Calculated properties

one In atom on free-standing monolayer 1H-MoTe2 with one Te vacancy in the upper face; HSE06+rVV10 on r2SCAN+rVV10 geometries (remark: not checked against measurements; assumes that the spin changes freely); barrier to pass through the sheet from where it lands (from above): 3.93 eV; barrier to pass through the sheet from where it lands (from below): 2.76 eV
SiF3CH3* → CH3* + SiF3* on Si-terminated RhSi(011) (MnP-type, b < a < c); RPBE//rev-vdW-DF2 (remark: not checked against measurements); reaction energy (each species adsorbed separately): -0.45 eV
Au (Fm-3m), Al migration by the vacancy mechanism, path: the lowest for long-range travel, on Au's site, paired with a vacancy of Au; r2SCAN; migration barrier: 0.33 eV
the reaction cyclo[CHCHCHCHCHCHCHCH]* → CHCHCHCHCHCHCHCH* on Cu(111); harmonic transition-state theory on r2SCAN+rVV10//rev-vdW-DF2 (remark: the same calculation in rev-vdW-DF2 missed its lab check on barriers; only an estimate, as no saddle converged); log10 of the forward rate constant in s⁻¹ (200 °C): -7.9; log10 of the forward rate constant in s⁻¹ (300 °C): -4.2; log10 of the forward rate constant in s⁻¹ (400 °C): -1.6; log10 of the backward rate constant in s⁻¹ (300 °C): 3.7; log10 of the reaction probability per collision from the gas (300 °C): -0.3
Σ = 19 (331)[1-10] symmetrical tilt boundary in CsCl-type NiAl; PBEsol (remark: not checked against measurements; a lower structure may exist); work of separation: 2.88 J/m²
hydroxylated (-111) surface of monoclinic HfO2 with 2.3 terminal and 2.3 bridging OH groups per nm², surface Hf atom (bonded to 6 O, and to O of the adsorbate; 1.8 Å below the adsorbate-free surface's top heavy atom) beside intact adsorbed H2O, coverage = 0.76/nm2; HSE06 ΔSCF on r2SCAN+rVV10 geometries (remark: its lab check passed, but had no case like this; less sure for a transition metal in a compound); core-level Hf 4f7/2 binding-energy shift (relative to the substrate's own line): 0.17 eV
α-quartz SiO2 (P3221), C on Si's site next to interstitial H, charge -1, C1 symmetry, local vibrational mode: the 2nd highest of 6, a bend or wag of H across its bond to C; r2SCAN; isotope shift of the harmonic wavenumber (¹³C in place of ¹²C at the defect's C): -2.9 cm-1; isotope shift of the harmonic wavenumber (¹⁸O in place of ¹⁶O at an O 1.41 Å from the defect's C): -2.0 cm-1
the reaction CH3C(CH2)N* + O* → CH3C(CH)N* + OH* on Ni(111); harmonic transition-state theory on r2SCAN+rVV10//rev-vdW-DF2 (remark: the same calculation in rev-vdW-DF2 missed its lab check on barriers); log10 of the forward rate constant in s⁻¹ (200 °C, per site at unit coverages): 3.9; log10 of the forward rate constant in s⁻¹ (300 °C, per site at unit coverages): 5.5; log10 of the forward rate constant in s⁻¹ (400 °C, per site at unit coverages): 6.7; log10 of the backward rate constant in s⁻¹ (300 °C, per site at unit coverages): 4.5
aqueous cleavage of the Si-C bond of Si(OH)3-CH2OH (a cluster model of a low-k film, as made or after a plasma) by acid hydrolysis with H3O⁺, 3 more waters included explicitly, 1 mol dm⁻³ etchant, proceeds dissociatively; PBE0-D3(BJ)/SMD//B3LYP-D4 (remark: this method missed its lab check; no saddle was found, so a constrained structure stands in for it; probably too high, as the hydronium must stay beside the bond); Gibbs energy of the second transition state relative to the separated reactants (Si-O forms and H transfer, 25 °C): 126.3 kJ/mol
Zr5Pb3Sn (P6_3/mcm), at the r2SCAN equilibrium geometry; r2SCAN; mean Fermi velocity: 3.96 ×10⁵ m/s
dissociation of surface-bound cyclo[C(CH2CH3)(SiCl2)CHCHCHCH] into cyclo[C(CH2CH3)(SiCl)CHCHCHCH]* and Cl* on NiSi2(111) terminated by Si; harmonic transition-state theory on r2SCAN+rVV10//rev-vdW-DF2 (remark: the same calculation in rev-vdW-DF2 missed its lab check on barriers); log10 of the forward rate constant in s⁻¹ (200 °C): 3.4; log10 of the forward rate constant in s⁻¹ (300 °C): 5.1; log10 of the forward rate constant in s⁻¹ (400 °C): 6.2; log10 of the backward rate constant in s⁻¹ (300 °C, per site at unit coverages): 1.7
gaseous Mo(CO)4(SMe2), name: tetracarbonyl(dimethyl sulfide)molybdenum; ωB97X-D3(BJ); zero-point energy: 3.049 eV
the gas-phase ion-pair formation e⁻ + ZnCl(OCH2CF3) → Zn(OCH2CF3)⁺ (rearranged) + Cl⁻ + e⁻; r2SCAN-D4//ωB97X-D3(BJ) (remark: not checked against measurements); thermochemical threshold energy at 0 K: 9.25 eV
low-density a-InGaZnO4 model with ρ = 5.53 g·cm⁻³, Ga atom (bonded to 5 O; to 4 O without the defect; 2.44 Å from the defect) at interstitial H (charge +1; as a hydroxyl; nearest metals Ga at 2.4 Å, In at 2.7 Å, Ga at 2.8 Å, Zn at 2.9 Å and In at 3.5 Å); r2SCAN (remark: not checked against measurements; a learned potential made the glass; without the cell's charged background, about 0.2 eV higher per unit of positive charge; with the core hole its sign may differ); initial-state Ga 1s binding-energy shift (relative to its element's mean in the defect-free film): 0.34 eV; initial-state Ga 1s binding-energy shift (relative to the same atom without the defect): 0.50 eV
interstitially incorporated O2 molecule in amorphous-phase Ga2O3, site next to a void, relaxing at q = 0 to triplet O2 with no O–metal bonds; HSE06 (relaxed in HSE06) (remark: a learned potential made the glass; not checked against measurements, and a related check on crystals missed; one site in one model); effective correlation energy U: -0.64 eV
amorphous indium zinc oxide with an atomic In:Zn ratio of 1:1, O atom (neighbours Zn at 1.93 Å (which has 4 O), In at 2.08 Å (5 O), Zn at 2.12 Å (4 O), In at 2.24 Å (6 O); 2.93 Å from the defect) at an O vacancy (charge +2; the missing O was bonded to 1 In and 3 Zn; nearest metals Zn at 2.3 Å, Zn at 2.3 Å, Zn at 2.5 Å, In at 2.5 Å and Zn at 3.0 Å); r2SCAN (remark: such values missed their lab check; a learned potential made the glass); quadrupole coupling C_Q of ¹⁷O: -3.33 MHz; field-gradient asymmetry η: 0.45
amorphous In-Ga-Zn oxide (In:Ga:Zn = 2:1:3), O vacancy (charge +1; the missing O was bonded to 1 In and 2 Zn; nearest metals Zn at 1.6 Å, In at 2.0 Å, Zn at 2.5 Å, Zn at 3.3 Å and Zn at 3.4 Å); HSE06 (remark: not checked against measurements; a learned potential made the glass; the structure isn't a minimum in HSE06; it may ionize in a larger cell); energy relative to the mean of the two neighbouring charge states (positive if this form is never stable): 0.90 eV
the gas-phase dissociation ReI2⁻ → ReI⁻ + I; ωB97M-V//ωB97X-D3(BJ) (remark: not checked against measurements); dissociation energy at 0 K: 3.81 eV
CH3NH(ads) on the mixed Ni–Si termination of NiSi(010) (unit cell edges b < a < c); r2SCAN+rVV10//rev-vdW-DF2 (remark: the same calculation in rev-vdW-DF2 missed its lab check); formation energy (against CH4(g), NH3(g) and H2(g)): -0.24 eV
ZnTe (F-43m), perfect 60° dislocation, Burgers vector 1/2⟨110⟩, line along ⟨110⟩, glide plane (111), lowest core structure found, dipole array with cores 20 Å apart; r2SCAN (remark: not checked against measurements); shortest Zn-Te bond (at the Zn core): 2.52 Å; longest Zn-Te bond (at the Zn core): 2.86 Å
rs-Al0.75Sc0.25N doped with 8.33 cation% Hf and 8.33 anion% C, zero stress, one Al32Sc12Hf4C4N44 special quasirandom structure (SQS); LDA (remark: the same calculation in HSE06 missed its lab check); calculated band gap (counting any defect levels): 0.8 eV
second intermediate in the aqueous oxidation of the Ge-Si bond of Ge(SiH3)2F-SiH3 (a cluster model of SiGe) by HO2⁻, 3 further explicit waters, etchant at 1 mol/L, multistep oxidation; at this point: with the bond broken and nothing in its place; B3LYP-D4/C-PCM; Ge-Si distance (bond to the leaving group): 4.399 Å
H/Ir(111) (fcc Ir) at 7.8 H atoms/nm² after random deposition and annealing, 2 structures sampled and averaged, surface repeat unit of 102 Å²; PBEsol + Boltzmann transport (remark: the same calculation in r2SCAN missed its lab check); diffuseness 1 - p of electron scattering (share of drift momentum lost, 0 if specular): 0.787; added resistivity times thickness per surface of a thick film: 4.62 μΩ cm nm
w-BeO with a 180° domain wall on (31-40), IDB* inversion domain boundary, kinks every 3½ unit cells, wall step by motion of these kinks, biaxial strain of -2% normal to the c axis; r2SCAN+rVV10 (remark: not checked against measurements; small changes of the gap are unreliable); calculated band gap (of a single domain, on the supercell's k-mesh): 8.8 eV; calculated band gap (with the walls, on the supercell's k-mesh): 8.8 eV; valence band edge relative to a single domain's: -0.02 eV; conduction band edge relative to a single domain's: -0.01 eV